Relaxed structures from a DFT study of Mn on Ga's site at the threading edge (a-type) dislocation in GaN (P63mc)

They can include metastable forms and reference structures, such as a clean host or a free molecule. Learned potentials proposed many of the starting structures, and made any amorphous part.

The defect in the dipole's cell (Ga339MnN340, charge +1, net moment 3 μB), relaxed in r2SCAN:
680
Lattice="27.1075 0 -0.0001 1.6682 27.6389 -0.0003 0 0 10.3674" pbc="T T T"
Ga 19.481 0.197 0.003
Ga 22.84 0.235 0.003
Ga 16.119 0.288 0.003
Ga 26.238 0.38 0.001
Ga 12.717 0.482 0.002
Ga 2.54 0.553 0
Ga 5.942 0.693 0
Ga 9.314 0.667 0.001
Ga 1.458 17.225 -0.001
Ga 13.756 17.233 0
Ga 23.84 19.728 0.026
Ga 18.477 19.751 0.026
Ga 26.852 19.934 0.001
Ga 15.461 19.957 0.003
Ga 2.864 20.084 0
Ga 12.351 20.101 0.001
Ga 9.198 20.173 -0.001
Ga 24.724 22.529 0.006
Ga 17.561 22.565 0.008
Ga 28.112 22.719 0.002
Ga 4.326 22.85 -0.001
Ga 14.193 22.763 0.002
Ga 7.614 22.906 -0.001
Ga 10.893 22.877 0
Ga 19.435 25.14 0.013
Ga 22.847 25.115 0.013
Ga 16.008 25.345 0.006
Ga 26.28 25.282 0.005
Ga 2.576 25.457 0.002
Ga 12.622 25.532 0.002
Ga 5.945 25.587 0
Ga 9.281 25.617 0
Ga 21.127 22.349 0.065
N 21.16 19.371 1.576
N 18.025 8.426 1.943
N 21.158 8.38 1.942
N 24.297 8.43 1.942
N 14.93 8.564 1.943
N 27.402 8.575 1.941
N 3.317 8.8 1.932
N 11.913 8.779 1.935
N 6.134 9.197 1.883
N 9.095 9.176 1.886
N 19.625 11.173 1.933
N 22.693 11.172 1.932
N 16.587 11.308 1.936
N 25.737 11.308 1.934
N 1.623 11.539 1.934
N 13.598 11.532 1.936
N 4.559 11.832 1.918
N 10.667 11.819 1.92
N 7.617 11.944 1.914
N 21.158 13.913 1.918
N 18.146 14.034 1.926
N 24.174 14.025 1.924
N 15.179 14.291 1.937
N 27.145 14.286 1.935
N 3.017 14.527 1.932
N 12.203 14.525 1.933
N 6.07 14.662 1.929
N 9.158 14.661 1.93
N 19.679 16.704 1.907
N 22.637 16.691 1.905
N 16.76 17.043 1.937
N 25.558 17.026 1.935
N 1.449 17.246 1.939
N 13.765 17.256 1.94
N 4.51 17.386 1.938
N 7.613 17.435 1.938
N 10.712 17.391 1.939
N 26.871 19.947 1.94
N 15.442 19.973 1.943
N 2.872 20.086 1.945
N 12.344 20.106 1.946
N 6.028 20.165 1.946
N 9.196 20.173 1.946
N 19.482 0.168 1.97
N 22.835 0.201 1.969
N 16.126 0.254 1.97
N 26.234 0.343 1.964
N 12.723 0.448 1.968
N 2.536 0.517 1.965
N 9.317 0.642 1.971
N 5.942 0.668 1.97
N 17.84 2.916 1.962
N 21.153 2.888 1.961
N 24.483 2.946 1.96
N 14.499 3.032 1.964
N 0.75 3.083 1.961
N 11.097 3.233 1.968
N 4.169 3.271 1.966
N 7.635 3.444 1.981
N 19.528 5.624 1.953
N 22.787 5.631 1.953
N 16.264 5.696 1.956
N 26.068 5.716 1.954
N 12.963 5.848 1.961
N 2.286 5.877 1.958
N 9.56 6.121 1.972
N 5.703 6.15 1.97
N 18.447 19.785 1.952
N 23.868 19.764 1.95
N 21.135 22.287 2.026
N 17.561 22.543 1.971
N 24.729 22.509 1.968
N 14.191 22.744 1.963
N 28.115 22.696 1.96
N 4.327 22.831 1.957
N 7.614 22.89 1.957
N 10.892 22.862 1.958
N 19.444 25.102 1.983
N 22.842 25.078 1.982
N 26.276 25.248 1.968
N 16.015 25.313 1.971
N 2.572 25.423 1.963
N 12.627 25.505 1.966
N 5.943 25.561 1.963
N 9.282 25.594 1.965
Ga 19.729 18.506 2.507
Ga 22.584 18.49 2.507
Ga 19.49 2.024 2.592
Ga 16.148 2.109 2.592
Ga 22.828 2.053 2.591
Ga 26.199 2.183 2.592
Ga 12.76 2.297 2.594
Ga 2.496 2.358 2.594
Ga 5.927 2.53 2.597
Ga 9.335 2.506 2.597
Ga 21.158 4.732 2.589
Ga 17.878 4.761 2.589
Ga 24.447 4.788 2.588
Ga 0.663 4.919 2.588
Ga 14.577 4.876 2.589
Ga 4.056 5.11 2.593
Ga 11.203 5.076 2.594
Ga 7.643 5.312 2.633
Ga 16.429 7.535 2.59
Ga 19.577 7.463 2.588
Ga 22.743 7.469 2.588
Ga 25.9 7.552 2.588
Ga 1.901 7.7 2.589
Ga 13.331 7.676 2.59
Ga 4.911 7.912 2.588
Ga 10.318 7.889 2.591
Ga 21.159 10.209 2.586
Ga 18.067 10.258 2.588
Ga 24.255 10.262 2.587
Ga 15.02 10.403 2.588
Ga 27.309 10.412 2.586
Ga 3.196 10.639 2.583
Ga 12.03 10.622 2.584
Ga 6.113 10.985 2.582
Ga 9.113 10.97 2.583
Ga 19.62 12.989 2.582
Ga 22.696 12.987 2.582
Ga 16.588 13.138 2.585
Ga 25.734 13.135 2.584
Ga 1.606 13.38 2.583
Ga 13.613 13.376 2.584
Ga 4.579 13.642 2.585
Ga 10.645 13.632 2.586
Ga 7.614 13.743 2.585
Ga 21.155 15.702 2.579
Ga 18.123 15.845 2.581
Ga 24.193 15.833 2.58
Ga 15.187 16.132 2.587
Ga 27.134 16.124 2.585
Ga 3.021 16.352 2.587
Ga 12.198 16.352 2.588
Ga 6.074 16.48 2.587
Ga 9.151 16.479 2.588
Ga 16.861 18.881 2.599
Ga 25.453 18.86 2.598
Ga 1.366 19.078 2.589
Ga 13.846 19.091 2.59
Ga 4.472 19.214 2.588
Ga 10.749 19.22 2.589
Ga 7.613 19.262 2.588
Ga 19.179 21.531 2.599
Ga 23.111 21.504 2.6
Ga 15.794 21.783 2.589
Ga 26.503 21.751 2.588
Ga 2.711 21.91 2.587
Ga 12.501 21.933 2.588
Ga 5.986 21.995 2.588
Ga 9.242 22.004 2.588
Ga 21.139 24.181 2.604
Ga 24.609 24.346 2.595
Ga 17.673 24.385 2.595
Ga 28.025 24.526 2.592
Ga 14.272 24.582 2.593
Ga 4.288 24.666 2.59
Ga 7.617 24.728 2.59
Ga 10.931 24.701 2.591
Ga 22.829 26.949 2.595
Ga 19.459 26.975 2.595
Ga 26.235 27.091 2.593
Ga 16.052 27.162 2.594
Ga 2.537 27.26 2.593
Ga 5.933 27.407 2.592
Ga 9.291 27.444 2.593
Ga 12.651 27.355 2.593
Ga 7.608 8.458 2.713
N 19.706 18.492 4.431
N 22.608 18.472 4.429
N 21.158 4.747 4.546
N 17.882 4.775 4.547
N 24.444 4.806 4.546
N 0.656 4.941 4.547
N 14.583 4.893 4.55
N 16.438 7.532 4.534
N 19.579 7.465 4.535
N 22.741 7.473 4.535
N 25.891 7.552 4.532
N 1.88 7.69 4.528
N 13.35 7.664 4.53
N 4.874 7.885 4.517
N 10.353 7.862 4.521
N 7.606 8.161 4.506
N 18.063 10.249 4.528
N 21.159 10.206 4.527
N 24.258 10.255 4.527
N 15.014 10.386 4.529
N 27.315 10.397 4.527
N 3.204 10.62 4.523
N 12.021 10.601 4.525
N 6.127 10.943 4.5
N 9.098 10.926 4.502
N 19.615 12.982 4.519
N 22.7 12.981 4.518
N 16.575 13.121 4.524
N 25.748 13.119 4.522
N 1.621 13.359 4.526
N 13.598 13.353 4.528
N 4.593 13.62 4.518
N 10.63 13.609 4.52
N 7.614 13.723 4.514
N 21.154 15.699 4.503
N 18.112 15.83 4.512
N 24.205 15.818 4.51
N 15.179 16.111 4.53
N 27.142 16.105 4.528
N 3.029 16.336 4.528
N 12.189 16.334 4.53
N 6.077 16.468 4.527
N 9.147 16.466 4.527
N 25.446 18.841 4.533
N 16.868 18.861 4.536
N 1.361 19.067 4.537
N 13.85 19.078 4.538
N 4.471 19.209 4.537
N 10.751 19.214 4.538
N 7.614 19.259 4.537
N 5.984 22.007 4.548
N 9.245 22.013 4.548
N 19.491 2.042 4.556
N 16.147 2.131 4.557
N 22.829 2.076 4.554
N 26.199 2.214 4.553
N 12.758 2.325 4.559
N 2.496 2.391 4.557
N 9.332 2.528 4.568
N 5.928 2.554 4.567
N 4.05 5.136 4.556
N 11.207 5.1 4.559
N 7.64 5.324 4.591
N 19.211 21.527 4.577
N 23.073 21.499 4.575
N 15.813 21.79 4.56
N 26.483 21.762 4.559
N 2.702 21.922 4.551
N 12.51 21.941 4.552
N 21.137 24.198 4.581
N 17.675 24.406 4.566
N 24.604 24.368 4.565
N 14.274 24.604 4.559
N 28.021 24.554 4.556
N 4.288 24.69 4.554
N 7.619 24.748 4.553
N 10.933 24.72 4.555
N 19.456 26.995 4.566
N 22.831 26.969 4.565
N 26.236 27.121 4.558
N 16.049 27.19 4.561
N 2.538 27.294 4.556
N 5.936 27.434 4.558
N 12.648 27.381 4.561
N 9.291 27.467 4.56
Ga 19.481 0.198 5.187
Ga 22.841 0.236 5.186
Ga 16.118 0.288 5.186
Ga 26.239 0.382 5.185
Ga 12.716 0.483 5.186
Ga 2.54 0.554 5.184
Ga 5.942 0.694 5.184
Ga 9.313 0.667 5.184
Ga 17.839 2.939 5.182
Ga 21.155 2.911 5.181
Ga 24.486 2.974 5.18
Ga 0.751 3.116 5.18
Ga 14.496 3.06 5.181
Ga 4.17 3.307 5.18
Ga 11.093 3.266 5.181
Ga 7.634 3.457 5.182
Ga 19.53 5.634 5.177
Ga 22.787 5.642 5.177
Ga 16.268 5.705 5.176
Ga 26.065 5.728 5.174
Ga 2.28 5.89 5.169
Ga 12.968 5.858 5.171
Ga 9.556 6.145 5.168
Ga 5.705 6.18 5.167
Ga 18.025 8.417 5.178
Ga 21.159 8.375 5.177
Ga 24.297 8.423 5.177
Ga 14.933 8.547 5.179
Ga 27.399 8.56 5.177
Ga 3.309 8.777 5.176
Ga 11.92 8.754 5.178
Ga 6.163 9.14 5.154
Ga 9.062 9.117 5.156
Ga 19.621 11.157 5.177
Ga 22.698 11.157 5.176
Ga 16.575 11.287 5.178
Ga 25.749 11.287 5.177
Ga 1.636 11.514 5.175
Ga 13.585 11.505 5.176
Ga 4.58 11.802 5.171
Ga 10.645 11.788 5.172
Ga 7.616 11.918 5.169
Ga 21.158 13.893 5.174
Ga 18.13 14.008 5.177
Ga 24.19 13.999 5.176
Ga 15.158 14.261 5.177
Ga 27.165 14.258 5.175
Ga 3.037 14.503 5.177
Ga 12.183 14.5 5.178
Ga 6.078 14.645 5.176
Ga 9.15 14.644 5.177
Ga 19.664 16.685 5.154
Ga 22.653 16.671 5.152
Ga 16.74 17.014 5.181
Ga 25.577 16.998 5.18
Ga 1.463 17.227 5.182
Ga 13.752 17.235 5.183
Ga 4.518 17.375 5.181
Ga 7.613 17.426 5.18
Ga 10.704 17.378 5.182
Ga 23.858 19.734 5.165
Ga 18.456 19.755 5.167
Ga 26.87 19.94 5.189
Ga 15.442 19.963 5.19
Ga 2.872 20.086 5.184
Ga 12.343 20.102 5.185
Ga 6.029 20.168 5.182
Ga 9.196 20.174 5.183
Ga 21.126 22.346 5.232
Ga 24.727 22.538 5.2
Ga 17.558 22.573 5.2
Ga 28.115 22.722 5.186
Ga 14.19 22.766 5.187
Ga 4.328 22.851 5.183
Ga 7.614 22.907 5.183
Ga 10.892 22.879 5.184
Ga 19.433 25.141 5.196
Ga 22.849 25.116 5.196
Ga 16.007 25.348 5.19
Ga 26.282 25.286 5.19
Ga 2.577 25.459 5.186
Ga 12.621 25.533 5.186
Ga 5.946 25.588 5.184
Ga 9.281 25.618 5.184
Ga 21.163 19.215 5.31
N 26.233 0.343 7.148
N 2.536 0.517 7.149
N 17.84 2.917 7.145
N 21.153 2.889 7.144
N 24.484 2.947 7.144
N 14.499 3.033 7.147
N 0.75 3.083 7.144
N 4.168 3.271 7.15
N 19.528 5.624 7.137
N 22.787 5.631 7.137
N 16.264 5.697 7.14
N 26.068 5.716 7.138
N 12.963 5.849 7.144
N 2.286 5.877 7.142
N 18.025 8.426 7.127
N 21.158 8.38 7.126
N 24.297 8.431 7.126
N 14.93 8.564 7.127
N 27.402 8.575 7.124
N 3.317 8.8 7.116
N 11.913 8.778 7.119
N 6.133 9.197 7.066
N 9.095 9.176 7.07
N 19.626 11.174 7.116
N 22.693 11.173 7.116
N 16.587 11.309 7.12
N 25.738 11.307 7.118
N 1.624 11.539 7.118
N 13.598 11.531 7.119
N 4.559 11.832 7.102
N 10.667 11.819 7.104
N 7.617 11.944 7.098
N 21.158 13.917 7.102
N 18.146 14.034 7.111
N 24.175 14.024 7.109
N 15.178 14.29 7.12
N 27.146 14.284 7.118
N 3.018 14.527 7.115
N 12.203 14.524 7.117
N 6.07 14.662 7.113
N 9.158 14.661 7.113
N 19.675 16.717 7.081
N 22.643 16.7 7.078
N 16.756 17.041 7.122
N 25.563 17.022 7.12
N 1.451 17.246 7.122
N 13.764 17.256 7.124
N 4.511 17.386 7.122
N 7.613 17.435 7.122
N 10.712 17.391 7.123
N 21.166 19.476 7.114
N 18.428 19.776 7.106
N 23.889 19.753 7.103
N 26.883 19.949 7.129
N 15.431 19.975 7.131
N 2.875 20.086 7.129
N 12.34 20.106 7.131
N 6.029 20.165 7.13
N 9.195 20.173 7.13
N 14.193 22.745 7.147
N 28.112 22.696 7.145
N 4.326 22.831 7.141
N 7.614 22.89 7.14
N 10.893 22.862 7.142
N 2.571 25.423 7.147
N 5.942 25.561 7.147
N 9.282 25.594 7.148
N 19.482 0.17 7.154
N 22.835 0.202 7.152
N 16.125 0.256 7.154
N 12.724 0.448 7.152
N 9.317 0.642 7.155
N 5.942 0.668 7.154
N 11.097 3.233 7.152
N 7.635 3.444 7.165
N 9.56 6.121 7.155
N 5.703 6.15 7.154
N 21.133 22.316 7.188
N 17.571 22.538 7.164
N 24.715 22.501 7.163
N 19.442 25.109 7.166
N 22.842 25.084 7.166
N 26.273 25.245 7.154
N 16.017 25.311 7.156
N 12.627 25.505 7.15
Ga 21.155 15.714 7.748
Ga 19.7 18.509 7.726
Ga 22.619 18.488 7.723
Ga 19.49 2.025 7.776
Ga 16.147 2.11 7.776
Ga 22.828 2.053 7.775
Ga 26.199 2.183 7.775
Ga 12.76 2.297 7.778
Ga 2.496 2.358 7.777
Ga 5.927 2.53 7.78
Ga 9.335 2.506 7.781
Ga 21.158 4.732 7.772
Ga 17.878 4.762 7.773
Ga 24.447 4.788 7.772
Ga 0.663 4.919 7.772
Ga 14.577 4.876 7.773
Ga 4.056 5.11 7.777
Ga 11.203 5.076 7.778
Ga 7.643 5.312 7.816
Ga 16.429 7.536 7.773
Ga 19.577 7.463 7.772
Ga 22.743 7.469 7.771
Ga 25.9 7.552 7.772
Ga 1.901 7.699 7.773
Ga 13.331 7.676 7.774
Ga 4.911 7.912 7.772
Ga 10.318 7.889 7.774
Ga 21.159 10.21 7.769
Ga 18.067 10.258 7.771
Ga 24.255 10.262 7.77
Ga 15.02 10.403 7.771
Ga 27.309 10.412 7.77
Ga 3.196 10.639 7.767
Ga 12.029 10.622 7.768
Ga 6.113 10.985 7.765
Ga 9.113 10.97 7.767
Ga 19.621 12.99 7.766
Ga 22.695 12.989 7.765
Ga 16.588 13.138 7.768
Ga 25.735 13.134 7.767
Ga 1.607 13.379 7.767
Ga 13.613 13.375 7.768
Ga 4.579 13.642 7.769
Ga 10.644 13.632 7.77
Ga 7.614 13.743 7.769
Ga 18.127 15.847 7.761
Ga 24.191 15.833 7.76
Ga 15.186 16.131 7.77
Ga 27.137 16.123 7.769
Ga 3.022 16.352 7.771
Ga 12.197 16.352 7.772
Ga 6.074 16.48 7.771
Ga 9.151 16.479 7.771
Ga 16.857 18.884 7.768
Ga 25.458 18.862 7.766
Ga 1.371 19.077 7.773
Ga 13.841 19.09 7.775
Ga 4.474 19.214 7.772
Ga 10.748 19.22 7.773
Ga 7.613 19.262 7.772
Ga 19.218 21.501 7.753
Ga 23.062 21.467 7.751
Ga 15.801 21.783 7.77
Ga 26.495 21.751 7.768
Ga 2.709 21.91 7.77
Ga 12.502 21.933 7.772
Ga 5.986 21.996 7.771
Ga 9.242 22.004 7.772
Ga 21.138 24.189 7.781
Ga 24.603 24.339 7.777
Ga 17.678 24.379 7.778
Ga 28.023 24.526 7.775
Ga 14.273 24.582 7.776
Ga 4.288 24.666 7.774
Ga 7.617 24.728 7.774
Ga 10.932 24.701 7.775
Ga 19.457 26.977 7.779
Ga 22.831 26.951 7.778
Ga 26.234 27.089 7.777
Ga 16.053 27.161 7.778
Ga 2.536 27.26 7.776
Ga 5.933 27.407 7.776
Ga 9.291 27.444 7.777
Ga 12.651 27.355 7.777
Ga 7.608 8.458 7.897
N 19.491 2.042 9.74
N 16.147 2.131 9.741
N 22.829 2.075 9.738
N 26.199 2.212 9.737
N 12.758 2.324 9.743
N 2.496 2.39 9.741
N 21.158 4.746 9.73
N 17.882 4.775 9.731
N 24.444 4.806 9.729
N 0.655 4.941 9.731
N 14.583 4.892 9.733
N 4.05 5.136 9.74
N 11.207 5.099 9.742
N 16.437 7.531 9.718
N 19.579 7.465 9.719
N 22.741 7.472 9.718
N 25.891 7.551 9.716
N 1.88 7.69 9.711
N 13.35 7.664 9.714
N 4.874 7.885 9.701
N 10.353 7.862 9.704
N 7.606 8.161 9.689
N 18.062 10.248 9.712
N 21.159 10.204 9.711
N 24.259 10.254 9.711
N 15.014 10.387 9.713
N 27.314 10.397 9.711
N 3.203 10.62 9.707
N 12.021 10.602 9.709
N 6.127 10.943 9.683
N 9.098 10.926 9.686
N 19.613 12.977 9.702
N 22.702 12.977 9.701
N 16.577 13.122 9.707
N 25.746 13.121 9.706
N 1.62 13.36 9.71
N 13.6 13.354 9.711
N 4.593 13.62 9.702
N 10.63 13.609 9.703
N 7.614 13.723 9.698
N 21.154 15.685 9.675
N 18.127 15.836 9.695
N 24.19 15.824 9.693
N 15.186 16.112 9.714
N 27.136 16.106 9.712
N 3.026 16.337 9.712
N 12.193 16.335 9.714
N 6.077 16.468 9.711
N 9.148 16.467 9.711
N 22.556 18.45 9.674
N 19.762 18.47 9.678
N 25.406 18.839 9.714
N 16.909 18.859 9.717
N 1.347 19.065 9.722
N 13.865 19.076 9.724
N 4.467 19.209 9.721
N 10.756 19.213 9.722
N 7.614 19.259 9.721
N 15.82 21.785 9.743
N 26.474 21.756 9.741
N 2.698 21.92 9.734
N 12.513 21.939 9.735
N 5.983 22.006 9.731
N 9.246 22.013 9.732
N 17.682 24.397 9.75
N 24.596 24.358 9.748
N 14.277 24.601 9.743
N 28.018 24.551 9.74
N 4.287 24.689 9.738
N 7.619 24.747 9.737
N 10.934 24.719 9.739
N 19.456 26.993 9.75
N 22.83 26.967 9.749
N 26.233 27.117 9.742
N 16.051 27.186 9.745
N 2.537 27.292 9.74
N 5.935 27.433 9.742
N 12.649 27.379 9.744
N 9.291 27.467 9.743
N 9.332 2.527 9.752
N 5.928 2.553 9.751
N 7.64 5.323 9.775
N 19.251 21.492 9.752
N 23.024 21.458 9.751
N 21.137 24.194 9.767
Mn 21.168 19.472 10.211
Ga 6.163 9.14 10.338
Ga 9.062 9.117 10.34
Ga 17.839 2.939 10.365
Ga 21.155 2.911 10.365
Ga 24.486 2.974 10.364
Ga 0.751 3.115 10.363
Ga 14.496 3.06 10.365
Ga 4.169 3.307 10.363
Ga 11.094 3.266 10.364
Ga 7.634 3.457 10.366
Ga 19.529 5.633 10.361
Ga 22.787 5.642 10.36
Ga 16.268 5.705 10.36
Ga 26.065 5.728 10.358
Ga 2.28 5.89 10.353
Ga 12.968 5.858 10.355
Ga 9.556 6.145 10.352
Ga 5.705 6.18 10.351
Ga 18.025 8.417 10.362
Ga 21.159 8.374 10.361
Ga 24.297 8.423 10.36
Ga 14.933 8.548 10.363
Ga 27.399 8.561 10.361
Ga 3.309 8.777 10.359
Ga 11.92 8.754 10.361
Ga 19.62 11.155 10.361
Ga 22.698 11.154 10.36
Ga 16.576 11.288 10.361
Ga 25.748 11.288 10.36
Ga 1.636 11.515 10.358
Ga 13.585 11.505 10.36
Ga 4.58 11.803 10.354
Ga 10.645 11.788 10.356
Ga 7.616 11.918 10.353
Ga 21.157 13.883 10.356
Ga 18.132 14.01 10.359
Ga 24.187 14.001 10.358
Ga 15.159 14.262 10.361
Ga 27.164 14.258 10.36
Ga 3.036 14.503 10.361
Ga 12.184 14.5 10.362
Ga 6.077 14.646 10.36
Ga 9.15 14.644 10.36
Ga 19.688 16.666 10.364
Ga 22.629 16.65 10.363
Ga 16.751 17.009 10.365
Ga 25.567 16.993 10.364
Ga 4.516 17.374 10.365
Ga 7.613 17.426 10.364
Ga 10.706 17.378 10.366
Ga 6.027 20.167 10.366
